monoclinic Rb₂K₃InI₆ (C2/m); r2SCAN+rVV10; field gradient Vzz (Rb): -0.38 ×10²¹ V/m²; field gradient's asymmetry (Rb): 0.64; quadrupole coupling size (Rb): 1.24 MHz; highest NQR line (Rb): 0.659 MHz; field gradient Vzz (In): -0.38 ×10²¹ V/m²; field gradient's asymmetry (In): 0.75
CaMg4Si2 (P42/mnm); r2SCAN meta-GGA; states at the Fermi level: 0.31 per eV per atom
cubic Ca₂AgGa (Fm3̄m); r2SCAN meta-GGA; mean Bader charge (Ca): 1.33 e; mean Bader charge (Ag): -1.22 e; mean Bader charge (Ga): -1.43 e
monoclinic Cu₁₁Zn (P2/m); r2SCAN meta-GGA; width of hyperbolic range: 0.00 eV; mean interband ε2 from 800 to 2500 nm: 3.5
tetragonal BaAg₂Al₆ (P4/mmm); r2SCAN meta-GGA; electrons per atom (filled shells, Ba 5p): 6.0; band centre from the Fermi level (filled shells, Ba 5p): -13.50 eV; electrons per atom (filled shells, Ag 4d): 9.7; band centre from the Fermi level (filled shells, Ag 4d): -5.53 eV; electrons per atom (filled shells, Al 3p): 2.2; band centre from the Fermi level (filled shells, Al 3p): -3.86 eV
rhombohedral Bi₂FeAlO₆ (R3); r2SCAN+U; Curie Weiss temperature: -61 K
AgBiCl4 (C2/c); r2SCAN+rVV10; nearest neighbours (Bi–Cl): 2.62 Å; nearest neighbours (Ag–Cl): 2.70 Å
tetragonal BiScNbO₆ (P4₂nm); r2SCAN meta-GGA; density: 6.33 g/cm³